First-principles data

We ran RPBE//rev-vdW-DF2 on the H-elimination step cyclo[CH2CH2CH2CH2CH2]* → cyclo[CH2CH2CH2CH2CH]* + H* on a TiN(100) slab with N/Ti termination and found that its saddle-point energy with respect to the gaseous reactant is 1.96 eV.